Computed values

CaCd₂P₂ (space group P-3m1)
functional: r2SCAN
effective mass of electrons: 0.16 m0

Ba₂LaNbO₆ (space group C2/m), under biaxial strain of -1% in the (100) plane
functional: PBEsol
effective mass of electrons: 0.79 m0

SrIn₂TiO₆ (space group R32)
functional: PBEsol
effective mass of electrons: 1.03 m0

SnSiO4 (space group Cc)
functional: mBJ
effective mass of electrons: 0.72 m0